Simulation summary

crystal  space group  system  method  remark  result
TaPtS4  -  sheet, +4.5% biaxial strain in its plane  RPBE+SOC  -  work function 5.31 eV
BiSbTe3  Cm  -  PBE+D3(BJ)  -  lattice constant a 20.20 Å; lattice constant b 4.328 Å; lattice constant c 14.16 Å; density 7.284 g/cm³; mean distance to the nearest neighbour 3.063 Å
Zn2SnGeO6  C2/m  -1% uniaxial strain along [001]  DFT (r2SCAN)  -  lattice constant a 11.54 Å; lattice constant b 3.107 Å; lattice constant c 6.521 Å; density 6.124 g/cm³; mean distance to the nearest neighbour 1.910 Å; shortest distance from Ge to its first shell of neighbours 1.842 Å
LaBiIn$_{2}$O$_{6}$  P$\bar{3}$m1, trigonal  -  PBE0@PBE  -  calculated smallest direct gap 4.451 eV
MoMnZnAl$_{9}$  P$\bar{6}$m2, hexagonal  -  MACE-MPA-0 (machine-learned potential)  -  elastic constant C11 116.7 GPa; elastic constant C12 79.59 GPa; elastic constant C13 50.82 GPa; elastic constant C33 78.31 GPa; elastic constant C44 0.24 GPa
LaLuSc$_{2}$O$_{6}$  P4/mmm, tetragonal  -  DFT (r2SCAN)  doubtful  hole mass (harmonic mean over directions) 0.709 m_e
MgCdZnTe3  P3m1  -  DFT (PBEsol)  -  density of states within about 0.2 eV of the Fermi level 0.347 states/eV per atom
Sr3Ru2O7  I4/mmm  +2% uniaxial strain along [100], other dimensions held  DFT (PBE)  -  mean distance to the nearest neighbour 2.144 Å; shortest distance from Sr to its first shell of neighbours 2.465 Å; longest distance from Sr to its first shell of neighbours 2.847 Å
Ba$_{2}$SnTiO$_{6}$  P4mm, tetragonal  -  rSCAN  doubtful: it includes the strain energy of another functional's geometry  energy relative to the P4/mmm structure -9.64 meV/atom
Si2CGe  P3m1  -  PET-OMat-S (machine-learned potential)  -  energy of formation 0.32 eV/atom
CoPt$_{3}$Ni$_{2}$Si$_{3}$  P3m1, trigonal  -  DFT (r2SCAN)  -  lattice constant a 3.833 Å; lattice constant c 9.972 Å; density 11.07 g/cm³; mean distance to the nearest neighbour 2.309 Å
FeAg  P4/mmm, tetragonal  -  MACE-MPA-0 (machine-learned potential)  -  elastic constant C44 69.20 GPa